crystal, symmetry, system, theory, remark, formation energy [eV per atom], measured
L12 Co3V, -, -, GGA-PBEsol, -, -0.22, -
orthorhombic Pb2BaTe2Se, "Immm, no. 71", -, PET-OMat-S (machine-learned potential), -, -0.91, -
Ta4PdCu, P4/mmm, -, RPA@r²SCAN, -, -0.06, -
alpha-FeSi2, -, -, GGA-PBEsol, -, -0.49, formation enthalpy = -77.8 kJ/mol (tetragonal)
monoclinic Sn5Co2Y4, "C2/m, no. 12", -, r²SCAN, -, -0.61, -
Co2Pt, P-3m1, -, MACE-MPA-0 (machine-learned potential), -, 0.01, -
trigonal Pt2SnSSe5, "P3m1, no. 156", -, r²SCAN+D3(BJ), -, -0.46, -
monoclinic NbHf2Te6, "C2/m, no. 12", -, DFT-LDA, doubtful: it includes the strain energy of another functional's geometry, -0.64, -
tetragonal Al2Ir2FeMnTi2, "P-4m2, no. 115", -, GGA-PBEsol, -, -0.77, -
orthorhombic Bi5As4Se, "Immm, no. 71", -, PET-OMat-S (machine-learned potential), -, -0.02, -
tetragonal CO2, "P4_2/mnm, no. 136", started as P42/mnm, MACE-MPA-0+D3(BJ) (machine-learned potential), doubtful: it relaxed to a cell whose proportions differ from the given one's by over 8%, -1.51, -
BaSbAs, P21/m, -, GGA-PBEsol, -, -0.81, -
hexagonal AgCo7, "P-6m2, no. 187", -, GGA-PBEsol, -, 0.19, -
MoGa6, Fm-3m, -, GGA-PBEsol, -, 0.05, -
orthorhombic Pd3Ni5Nb, "Imm2, no. 44", -, GGA-PBEsol, -, -0.15, -
orthorhombic Al5InNAs5, "Pmm2, no. 25", -, GGA-PBEsol, -, -0.35, -
orthorhombic Co5IrWTa, "Amm2, no. 38", -, r²SCAN, -, -0.08, -
rhombohedral BiBaO3, -, -, GGA-PBEsol, -, -1.94, -
GeGa4STe6, P-3m1, -, r²SCAN+rVV10, -, -0.20, -
orthorhombic CuPtPTe2, "Cmc2_1, no. 36", -, optB88-vdW, -, -0.10, -
tetragonal Zn5Pd4, "I4/mmm, no. 139", -, r²SCAN, -, -0.41, -
tetragonal Ti2Fe2Rh2SiAl, "P-4m2, no. 115", -, GGA-PBEsol, -, -0.79, -
RbMg4Bi3, P4/mmm, -, r²SCAN, -, -0.48, -
TaFeRh6, P4/mmm, -, GGA-PBEsol, -, -0.31, -
rhombohedral B5P2AsSb2, "R3m, no. 160", -, r²SCAN, -, 0.05, -
orthorhombic Be3HgS3Se, "Pmm2, no. 25", -, r²SCAN, -, -0.84, -
tetragonal HgMgCa2As4, "I-4m2, no. 119", -, PET-MAD-S 1.6 (machine-learned potential), -, -0.74, -
Na3Mn2BiO6, C2, -, rMS-RPBEl, doubtful: it includes the strain energy of another functional's geometry, -1.45, -
orthorhombic LaGe, "Cmcm, no. 63", -, GGA-PBEsol, -, -0.89, -
tetragonal Ga2Ti2Fe, "P4/mbm, no. 127", -, SevenNet-0 (machine-learned potential), -, -0.34, -
orthorhombic Nb2SrO6, "Pbcn, no. 60", -, r²SCAN, -, -3.17, -
tetragonal Sn2CdMg3S6, "P4mm, no. 99", -, rev-vdW-DF2, -, -0.76, -